1. Cr₄O(PO₄)₂ in P2₁/c: r2SCAN+U mean Bader charge (Cr) 1.50 e, mean Bader charge (P) 3.87 e, mean Bader charge (O) -1.53 e
2. Ca₂Ir₂Ge (calcium iridium germanide) in C2/c: r2SCAN bulk modulus 100 GPa
3. Ca4BiSbI2 in P2/m: r2SCAN+rVV10 quadrupole coupling size (Sb) 67.6 MHz, highest NQR line (Sb) 20.2 MHz
4. Ba-Zn-In compound Ba₅Zn₄In in P4/mmm: r2SCAN permittivity at 633 nm (ε1) -5.6, permittivity at 633 nm (ε2) 14